{"formula": "surface reaction cyclo[CH(O)CHCHCHCH](ads) → Cp(ads) + O(ads) on Ni(111)", "xc": "optB88-vdW//rev-vdW-DF2", "remark": "the same calculation in rev-vdW-DF2 missed its lab check", "activation energy (Ea) relative to the adsorbed reactant state [eV]": 0.41}
{"formula": "pristine W(110)", "case": "O atom (in C5MoO5; bonded to C; one of 3 alike) of reacted Mo(CO)6 (split into C5MoO5 (on W) and CO (on W)), at a coverage of 0.88/nm²", "xc": "r²SCAN+rVV10", "remark": "other products may be lower", "bond length d(O-C) [Å]": 1.14, "height above the topmost non-hydrogen atom of the adsorbate-free surface [Å]": 3.5}
{"formula": "gas-phase reaction Co(CO)2(NO)(SMe2) → Co(CO)2(NO) + Me2S", "xc": "a collision-limit estimate on ωB97M(2)//PBE0-D3(BJ)", "remark": "not checked against measurements", "log10 of the upper-bound first-order rate constant (s⁻¹) in the high-pressure limit at 200 °C": -0.6, "log10 of the upper-bound first-order rate constant (s⁻¹) in the high-pressure limit at 300 °C": 2.8, "log10 of the upper-bound first-order rate constant (s⁻¹) in the high-pressure limit at 400 °C": 5.1}
{"formula": "H-containing amorphous SiOCN (11 at.% H, simulated as Si40O40N18C10H14)", "case": "reaction Si-O + H2O → Si-OH + H-O of one molecule with one Si-O bond, at a representative 1.63 Å Si–O bond, attacked Si coordinated by 2 O, 1 N and 1 C, leaving O by 2 Si, Si–O–Si angle 126°", "xc": "r²SCAN+rVV10", "remark": "the glass is a bond-switching model; the attacked bond doesn't fully break", "ΔE_ZPE at the TS (vs. free gas + empty glass) [eV]": -0.01, "ZPE-corrected minus uncorrected reaction energy (both measured from the free gas and the empty glass) [eV]": 0.12}
{"formula": "wet-etch step in which HCl in water breaks the Ti-O bond of the TiO2 cluster model Ti(OH)3-OTi(OH)3", "case": "3 more waters included explicitly, 1 mol dm⁻³ etchant with its components already associated, metal first takes up the new ligand", "xc": "r²SCAN-D4/SMD//B3LYP-D4", "remark": "this method missed its lab check; includes the metal's uptake of water; the metal may hold too few waters; forms with a further bridge, which can be much lower, were left out", "ΔG(separated reactants → product complex) at 25 °C [kJ/mol]": 17.9}
{"formula": "gaseous nHexNH2", "case": "name: hexylamine", "xc": "ωB97M-V//ωB97X-D3(BJ)", "vertical ionisation energy (VIE) [eV]": 9.36, "adiabatic ionisation energy [eV]": 8.52}
{"formula": "V_O–2F complex near the interface of a-HfO2 on a-InGaZn4O7", "case": "depth in a-InGaZn4O7 = 2.7 Å, relative to interface 1", "xc": "DFT-r2SCAN", "remark": "one site in one model; shallow levels aren't counted; includes a wider rearrangement of the stack", "only stable charge state within the gap of amorphous InGaZn4O7 [e]": 0.00}
{"formula": "Si", "case": "C_{Si}-F_{i} associate, charge 0, spin 1/2, about Cs symmetry, nucleus: Si with 1 F at 1.75 Å and 3 Si at 2.33 Å, 3.54 Å from the atom with the most spin", "xc": "r²SCAN on HSE06 geometries", "remark": "this charge is never the stable one; probably depends on the cell's size; the isotropic part lacks core polarization", "isotropic hyperfine constant a(²⁹Si) [MHz]": -22.0, "anisotropic HF interaction constant b for ²⁹Si (defined by A∥ = a + 2b) [MHz]": -1.12}
{"formula": "bare Co(0001)", "case": "Cl atom (bonded to Hf, and to 2 Co of the surface; one of 2 alike) of intact adsorbed HfCl4, coverage 1.19 per nm²", "xc": "r²SCAN ΔSCF on r²SCAN+rVV10 geometries", "remark": "its lab check passed, but had no case like this", "Cl 2p3/2 core-electron binding energy (CEBE) from EF on a scale anchored to one measured line [eV]": 198.93}
{"formula": "amorphous InGaZnO4", "case": "Zn atom (with a share of the trapped electrons; neighbours O at 2.01 and 2.12 Å; nearest metal Zn at 2.44 Å; 1.78 Å from the defect) at an O vacancy (charge 0; the missing O was bonded to 1 Ga and 2 Zn; nearest metals Zn at 1.8 Å, Zn at 2.4 Å, Ga at 3.5 Å, Zn at 3.6 Å and Zn at 3.6 Å)", "xc": "HSE06 on r²SCAN geometries", "remark": "such values missed their lab check; a learned potential made the glass; it may ionize in a larger cell; includes a lasting rearrangement of the glass", "zinc-67 quadrupolar coupling C_Q [MHz]": 36.1, "ηQ": 0.76}
{"formula": "NiSi2", "sg": "Fm-3m", "case": "unsupported (111) film with a thickness of 4.04 nm, made, 39 atomic planes, Si termination top and bottom, bulk-truncated d12(Si–Ni) = 0.78 Å, 300 K, I ∥ [10-1]", "xc": "DFT-r2SCAN", "remark": "not checked against measurements", "conductance per unit width in the ballistic limit (Fermi energy shifted by -0.2 eV) [G₀/nm]": 21.7, "conductance per unit width in the ballistic limit (Fermi energy shifted by -0.1 eV) [G₀/nm]": 23.5, "conductance per unit width in the ballistic limit (Fermi energy shifted by +0.1 eV) [G₀/nm]": 26.8, "conductance per unit width in the ballistic limit (Fermi energy shifted by +0.2 eV) [G₀/nm]": 28.4}
{"formula": "adsorbed ruthenium cluster of 6 atoms on the clean Ta-terminated θ-TaN(0001) surface", "case": "minimum-energy configuration found, non-reacted with the surface", "xc": "DFT-PBEsol", "remark": "the same calculation in r2SCAN+rVV10 missed its lab check; a larger cell may hold a lower, longer shape", "E_detach (one atom to an isolated adatom) [eV]": 0.08, "energy to split into supported clusters of 4 and 2 atoms [eV]": 0.30}
{"formula": "Σ21 (4-21)[11-2] symmetric tilt grain boundary in rock-salt MgO", "xc": "DFT-r2SCAN", "remark": "not checked against measurements", "reversible work of separation into plain, relaxed crystal faces [J m⁻²]": 2.61, "bulk cleavage energy on the grain boundary planes [J m⁻²]": 4.99}
{"formula": "SrZrO3 (perovskite, 8 f.u. cell, 2 Ca in place of Sr)", "case": "one quasi-random atomic arrangement, lattice vectors frozen at their stress-free values, symmetry P21/m, pseudo-cubic axes a, b, c from shortest to longest, one domain at 0 K", "xc": "r²SCAN+rVV10 with PBEsol's Born charges and ε∞", "remark": "not checked against measurements", "a-axis large-signal dielectric constant κ for a ±1 MV/cm field swing": 38.6, "a-axis polarisation induced by a field of 1 MV/cm [μC/cm²]": 3.33, "energy storage density at 1 MV/cm along the a axis [J/cm³]": 1.67}
{"formula": "single Li atom on freestanding monolayer 1H-WS2 with a V_W defect", "xc": "r²SCAN+rVV10", "remark": "not checked against measurements; a trap on the path costs more to leave; leaving the opening costs more", "out-of-plane migration barrier through the layer from the landing site [eV]": 0.04}
{"formula": "fluorine-passivated α-Al2O3(0001) with 10.2 fluorine atoms per nm²", "case": "ligand transfer F* + Hacac → acac* + HF, which hands acac to a top Al atom (originally bonded to 2 O and 2 F), lateral cell area of 1.37 nm²", "xc": "ωB97M-V//r²SCAN+rVV10", "remark": "r2SCAN+rVV10 missed its lab check on barriers; the starting site has a lower form", "activation energy Ea, referenced to the adsorbed state [eV]": 0.80, "energy of the transition state relative to the isolated reactants [eV]": -1.12, "activation energy of the reverse reaction, measured from the adsorbed products [eV]": 0.68}
{"formula": "Cl/Ti(0001) (single adatom)", "xc": "DFT-PBEsol", "remark": "the program warned about an electronic state", "closest Ti separation at the energetically most favourable adsorption site [Å]": 2.47, "Δz from the clean surface's topmost atom, at the most stable binding site [Å]": 1.78, "size of the adatom's Hirshfeld spin moment at its lowest-energy binding site [μB]": 0.02}
{"formula": "α-cristobalite SiO2(101) with 4.9 × 10¹⁴ F atoms per cm²", "case": "ligand transfer F* + SiCl(CH3)3 → Cl* + SiF(CH3)3, which hands Cl to a top Si atom (originally bonded to 3 O and 1 F), lateral cell area of 1.63 nm²", "xc": "HSE06-D3(BJ)//r²SCAN+rVV10", "remark": "r2SCAN+rVV10 missed its lab check on barriers", "activation energy Ea, referenced to the adsorbed state [eV]": 1.96, "energy of the transition state relative to the isolated reactants [eV]": 1.48, "activation energy of the reverse reaction, measured from the adsorbed products [eV]": 1.72, "effective barrier including desorption, defined as the largest rise from any state to a later state [eV]": 1.96}
{"formula": "amorphous In-Ga-Zn oxide (In:Ga:Zn = 5:1:6)", "case": "O atom (bonded to 4 Zn; 2.77 Å from the defect) at interstitial H (charge -1; as H on metal; nearest metals Zn at 1.7 Å, In at 2.0 Å, In at 2.8 Å, In at 3.0 Å and Zn at 3.1 Å)", "xc": "HSE06 on r²SCAN geometries", "remark": "such values missed their lab check; a learned potential made the glass; usually not the lowest form at this charge; the sign means little, as η is near 1", "C_Q(¹⁷O) [MHz]": 1.73}
{"formula": "H-passivated Si(001)-(2×1) with one C atom immediately below the reaction site", "case": "reaction SiCl2(g) + H* → SiHCl2* (insertion in a surface bond) at a surface Si atom, 2.36 nm² slab cell", "xc": "rev-vdW-DF2//r²SCAN+rVV10", "remark": "not checked against measurements", "Ea (relative to the adsorbed state) [eV]": 0.50, "apparent activation energy (TS relative to the separated reactants) [eV]": 0.02, "backward reaction barrier [eV]": 1.66, "maximum uphill energy along the reaction pathway, from any state to any later one [eV]": 0.50}
{"formula": "InP", "case": "point defect H_{i}, overall spin moment 1 μB when the defect charge is 0, 0 μB when it is -1, metastable arrangement when it is 0", "xc": "HISS + one-dimensional multiphonon theory with HSE06 coupling", "remark": "one charge is never the lowest (negative U); from an extrapolated curve; other routes probably dominate; such values missed their lab check badly, and real capture can be far faster", "hole capture cross section by direct multiphonon emission at 300 K for the defect in charge state -1 [cm²]": 4.1e-15}
{"formula": "bare Cu(111) surface", "case": "reaction HfCp(NMe2)3 → Hf(C5H5)(NMe2)2* + NMe2* (HfCp(NMe2)3 = (cyclopentadienyl)tris(dimethylamido)hafnium) at a full inhibitor layer of 1-hexyne (bound by BuCCH → C6H9* + ½ H2; 6.1 per nm²), lateral cell area 1.48 nm², under 10 Pa of gas", "xc": "transition-state theory on optB88-vdW//r²SCAN+rVV10", "remark": "not checked against measurements; a surface atom is drawn up, over an unknown barrier; from a constrained structure, not a true saddle; its electronic state is in doubt; the final products' energy is unknown; with estimated vibrations", "lg(r_net / s⁻¹) per site, competing pathways excluded, T = 150 °C": -47.1, "lg(r_net / s⁻¹) per site, competing pathways excluded, T = 250 °C": -39.1, "lg(r_net / s⁻¹) per site, competing pathways excluded, T = 350 °C": -33.7}
{"formula": "decomposition of SiH3SiH* into SiH3* + SiH* on the Si-terminated (021) facet of TiSi2 in the C49 structure (cell axes a < c < b)", "xc": "harmonic transition-state theory on RPBE//rev-vdW-DF2", "decadic logarithm of the forward rate coefficient in s⁻¹ at 200 °C": 9.1, "decadic logarithm of the forward rate coefficient in s⁻¹ at 300 °C": 9.9, "decadic logarithm of the forward rate coefficient in s⁻¹ at 400 °C": 10.4, "lg(k_rev/s⁻¹) at 300 °C, site-normalised, unit coverages": 3.4}
{"formula": "F-covered TiN(100) at a coverage of 5.6 F atoms/nm², starting from the clean surface", "case": "lateral cell area of 0.71 nm²", "xc": "RPBE//r²SCAN+rVV10", "vacuum level relative to the Fermi level [eV]": 5.54, "change in work function from the unmodified surface [eV]": 2.90}
{"formula": "ordinary near-interfacial Si–Si bond in a SiO2-on-Si0.75Ge0.25(001) stack (Si0.75Ge0.25 strained to a∥ = a_Si)", "case": "1.6 Å into the Si0.75Ge0.25 from interface 1, total charge 0, reaction: Si-Si + H2 → Si-H + H-Si", "xc": "r²SCAN+rVV10 + transition-state theory with a kT/h prefactor", "remark": "one path at one site in one model; the reactants have a lower arrangement; not checked against measurements", "log10 of the ZPE-corrected forward rate constant in s⁻¹ at 125 °C": -5.6, "log10 of the ZPE-corrected forward rate constant in s⁻¹ at 400 °C": 2.2}
{"formula": "gamma-InSe", "case": "point defect I_{Se}, Wyckoff 3a site, 3-fold coordinated by In, mean neighbour distance 2.65 Å", "xc": "DFT-HSE06", "remark": "this method missed its lab check", "most positive stable charge [e]": 1, "lowest thermodynamically stable charge state [e]": 0.00}
{"formula": "gaseous Ir(OH)2", "case": "name: dihydroxoiridium", "xc": "ωB97M-V//ωB97X-D3(BJ)", "Ir 5d component of the MO hosting the attached electron after geometry relaxation of the anion [%]": 99, "root-mean-square orbital radius r_rms of the excess electron (relaxed anion) [Å]": 1.1}
{"formula": "gaseous WCl4⁻", "case": "anion of: tungsten tetrachloride", "xc": "ωB97M-V//ωB97X-D3(BJ)", "ground-state spin multiplicity (2S + 1)": 4}
{"formula": "silicon dangling bond (three carbon neighbors) with added fluorine near the interface between SiO2 and the (1-100) face of 4H-SiC", "case": "0.3 Å into the 4H-SiC from interface 1", "xc": "DFT-r2SCAN", "remark": "one site in one model; the site was built around H, so may be tight; a lower structure may be missing; not checked against measurements", "energy of the passivation reaction with atoms taken from or returned to F2 molecules, for a Fermi level in the middle of the 4H-SiC band gap (negative when exothermic) [eV]": -5.71, "passivation reaction energy (negative if exothermic) from HF, releasing 1/2 H2 (Fermi level at mid-gap of 4H-SiC) [eV]": -2.89}
{"formula": "thermal ALD of Mo on Mo(110) using Mo(N(CH3)2)4 and HCHO", "case": "doses: 10 Pa for 2 s then 100 Pa for 10 s, with 5 s purges", "xc": "a mean-field microkinetic model on r²SCAN+rVV10//rev-vdW-DF2 (worse than guessing on published processes)", "remark": "this model missed its lab check; the model has no sink for the precursor's carbon, so any that stays limits growth; saturation is unsure, as dense layers rebuild the surface; no growth of Mo, with solid C favoured; that may be false, as this functional puts deposition too far uphill", "net Mo atom uptake per ALD cycle at 100 °C [atoms/nm²]": 0.00, "net Mo atom uptake per ALD cycle at 200 °C [atoms/nm²]": 0.00, "net Mo atom uptake per ALD cycle at 300 °C [atoms/nm²]": 0.00, "net Mo atom uptake per ALD cycle at 400 °C [atoms/nm²]": 0.00}
{"formula": "dissociation of LuCl2 into LuCl and Cl in the gas phase", "xc": "r²SCAN-D4//ωB97X-D3(BJ)", "remark": "not checked against measurements", "BDE(0 K) [eV]": 4.86}
{"formula": "amorphous mixed oxide of indium, gallium and zinc in the atomic proportions 1:3:6", "case": "O atom (neighbours Zn at 1.92 Å (which has 4 O), Zn at 1.94 Å (5 O), In at 2.08 Å (5 O)), pristine structure from quench run 2, 1 eV line broadening, absolute energy scale set by the measured peak of ZnO", "xc": "LAK with a full core hole on r²SCAN geometries", "remark": "such values missed their lab check; a learned potential made the glass", "O K-edge absorption onset at a cross section of 0.25 Mb [eV]": 531.47, "normalized first moment of the O K-edge XAS spectrum over 528–548 eV [eV]": 538.12, "energy of the 1st of 2 peaks in the oxygen K-edge X-ray absorption spectrum [eV]": 534.9, "energy position of oxygen K-edge XANES peak 2 of 2 [eV]": 541.1}